First-principles data

1. amorphous In-Zn oxide (In:Zn = 2:1), O atom (bonded to 4 In at 2.14 to 2.22 Å), defect-free, quenched sample 4: r²SCAN (remark: such values missed their lab check; a learned potential made the glass) ¹⁷O quadrupole coupling C_Q (eQV_zz/h) -1.46 MHz, electric-field-gradient (EFG) asymmetry η 0.57